When Sr$_{4}$CaSb$_{4}$ (space group Cmce) is calculated with r²SCAN+rVV10, the volume is 34.2 Å³/atom.